First-principles data

- NiAuSe2 (space group R-3m): r2SCAN Im ε_inter at ħω = 3 eV 8.3, Im ε_inter at ħω = 5 eV 7.7
- Ba2NiAgZn6 (space group Fm-3m): r2SCAN Im ε_inter at ħω = 3 eV 11, Im ε_inter at ħω = 5 eV 4.8
- Ba3LaTa2O9 (space group P-3m1): r2SCAN Im ε_inter at ħω = 3 eV 0.16, Im ε_inter at ħω = 5 eV 1.1
- Cu2CoGa (space group P4/mmm): r2SCAN Im ε_inter at ħω = 0.5 eV 21, Im ε_inter at ħω = 0.75 eV 15, Im ε_inter at ħω = 1 eV 17, Im ε_inter at ħω = 1.25 eV 16, Im ε_inter at ħω = 1.5 eV 18, Im ε_inter at ħω = 2 eV 19
- Ni6Zn2CN (space group P4/mmm): r2SCAN Im ε_inter at ħω = 0.5 eV 82, Im ε_inter at ħω = 0.75 eV 43, Im ε_inter at ħω = 1 eV 19, Im ε_inter at ħω = 1.25 eV 15, Im ε_inter at ħω = 1.5 eV 12, Im ε_inter at ħω = 2 eV 14
- Ta5Ge3C (space group P6_3/mcm): r2SCAN Im ε_inter at ħω = 0.5 eV 77, Im ε_inter at ħω = 0.75 eV 49, Im ε_inter at ħω = 1 eV 42, Im ε_inter at ħω = 1.25 eV 35, Im ε_inter at ħω = 1.5 eV 30, Im ε_inter at ħω = 2 eV 22
- Heusler CeAg2In: r2SCAN Im ε_inter at ħω = 3 eV 12, Im ε_inter at ħω = 5 eV 7.6
- PdCu8 (space group I4/mmm): r2SCAN Im ε_inter at ħω = 0.5 eV 133, Im ε_inter at ħω = 0.75 eV 39, Im ε_inter at ħω = 1 eV 15, Im ε_inter at ħω = 1.25 eV 8.6, Im ε_inter at ħω = 1.5 eV 11, Im ε_inter at ħω = 2 eV 11
- Nb2Cr3B4 (space group P2_1/c): r2SCAN Im ε_inter at ħω = 3 eV 17, Im ε_inter at ħω = 5 eV 14
- ScMg2Ga3 (space group P4/mmm): r2SCAN Im ε_inter at ħω = 0.5 eV 85, Im ε_inter at ħω = 0.75 eV 62, Im ε_inter at ħω = 1 eV 56, Im ε_inter at ħω = 1.25 eV 48, Im ε_inter at ħω = 1.5 eV 33, Im ε_inter at ħω = 2 eV 24
- YRh2Ge2 (space group I4/mmm): r2SCAN Im ε_inter at ħω = 3 eV 9.4, Im ε_inter at ħω = 5 eV 8.7
- CaLa2Rh4Sn3 (space group P-4m2): r2SCAN Im ε_inter at ħω = 0.5 eV 54, Im ε_inter at ħω = 0.75 eV 38, Im ε_inter at ħω = 1 eV 30, Im ε_inter at ħω = 1.25 eV 18, Im ε_inter at ħω = 1.5 eV 15, Im ε_inter at ħω = 2 eV 20
- Y2AgZn7 (space group P-4m2): r2SCAN Im ε_inter at ħω = 0.5 eV 79, Im ε_inter at ħω = 0.75 eV 48, Im ε_inter at ħω = 1 eV 30, Im ε_inter at ħω = 1.25 eV 19, Im ε_inter at ħω = 1.5 eV 11, Im ε_inter at ħω = 2 eV 7.6
- TiWP2 (space group Imm2): r2SCAN Im ε_inter at ħω = 0.5 eV 49, Im ε_inter at ħω = 0.75 eV 27, Im ε_inter at ħω = 1 eV 26, Im ε_inter at ħω = 1.25 eV 23, Im ε_inter at ħω = 1.5 eV 20, Im ε_inter at ħω = 2 eV 24
- K2NiBr6 (space group Fm-3m): r²SCAN+U+rVV10 Im ε_inter at ħω = 0.5 eV 19, Im ε_inter at ħω = 0.75 eV 16, Im ε_inter at ħω = 1 eV 8.0, Im ε_inter at ħω = 1.25 eV 2.0, Im ε_inter at ħω = 1.5 eV 0.98, Im ε_inter at ħω = 2 eV 0.71
- La2Ru2Cu (space group Immm): r2SCAN Im ε_inter at ħω = 3 eV 20, Im ε_inter at ħω = 5 eV 7.9